First-principles data

Within PBEsol+DMFT at 600 K with U = 11 eV and no U on the anions, paramagnetic, at long wavelengths, barium manganate(V) (Ba3Mn2O8) [R-3m, rhombohedral] (u: 11.0, double counting: following, bands: pbesol, kelvin: 600, wavelength: 633) is found to have a n(ω→0) from DMFT of 2.33.
alpha-MnMoO4-type chromium vanadate was studied in r²SCAN, where its modulus of elasticity in shear equals 64 GPa and its tensile modulus equals 169 GPa.
Within r²SCAN, Nb13Pd3 [Amm2] is found to have an enthalpy of formation of -0.11 eV/atom.
Within HSE06, on the structure from r²SCAN+U, of the electrons alone, at long wavelengths, RbGdW2O8 [C2/c, monoclinic] is found to have a birefringence magnitude of 0.057 and a refr. index of 1.983.
Within r²SCAN, KLiO [Cmce] is found to have an enthalpy of formation of -1.57 eV/atom.
Within vdW-DF-cx, indium monosulfide (InS) [P3m1, trigonal] is found to have a ρ of 4.08 g cm⁻³ and an energy above the convex hull of competing phases of 151 meV per atom. As measured, InS (Pnnm) has a density of 5.18 g/cm³.
Within Meep, on r²SCAN, MgAl2Ge2 [P-3m1, trigonal] is found to have an image contrast of the mask's dense lines of 91.6 % and a best focus (BF) difference between two pitches on the photomask of 16.6 nm.
BiMg2InN4 [Pmn21] was studied in HSE, where its a-axis lattice thermal conductivity at room temperature (BTE, HSE06) equals 58.72 W/(m·K), its HSE06-BTE κ_l ∥ b at room temperature equals 34.75 W/(m·K), its lattice thermal conductivity along the c axis at room temperature (BTE, HSE06) equals 41.36 W/(m·K), its κ-weighted median phonon MFP (HSE06, BTE, 300 K) equals 305.1 nm, its orientation-averaged phonon thermal conductivity at room temperature excluding phonon-isotope scattering (BTE with the HSE06 hybrid functional) equals 45.86 W/(m·K) and its four-phonon scattering rate normalized to the total rate for heat-carrying phonons at room temperature (BTE at the HSE06 level) equals 3.9 %.
Within r²SCAN, wakefieldite-(Nd) (neodymium vanadate) is found to have a K_0 of 127 GPa.
zinc-blende InSb [F-43m] was studied in r²SCAN, where its ρ equals 5.58 g cm⁻³, its energy above the convex hull of competing phases equals -233 meV per atom and its energy of cohesion equals 2.72 eV/atom. Measurements on it find a density of 5.789 g/cm³ (cubic, single crystal, 298 K) and a cohesive energy of 128 kcal/mol (four-coordinate structure).
ordered CuGaTe1.5Se0.5 [C2, monoclinic] was studied in r²SCAN, where its modulus of elasticity in shear equals 29 GPa and its tensile modulus equals 75 GPa.
Within r²SCAN+rVV10, a (201)-oriented surface of trifluoroiodomethane (CIF3) [Cmce, orthorhombic] is found to have a γ_surf of 0.10 J m⁻².
PtAg4 [R-3m] was studied in r²SCAN, where its atomic volume equals 16.7 Å3/atom.
Na2Ti3O7-type lithium trititanate was studied in HSE, where its enthalpy of formation equals -2.97 eV/atom.
Within r²SCAN+U, BaCu4TiO(PO4)4 [P4212] is found to have a theoretical energy band gap of 2.53 eV.
Mg2FeAlPO3 [P4/nmm, tetragonal] (gap: HSE06) was studied in an index that was given by hand (remark: with an index that was given by hand), where its best focus (BF) difference between two pitches on the photomask equals 11.5 nm, its film thickness required to reach an optical density of 3 at 193 nm equals 92 nm, its image contrast of the mask's dense lines equals 99.9 %, its thin-film refractive index (n) at λ = 193 nm equals 3.50 and its film extinction coefficient at 193 nm equals 1.07.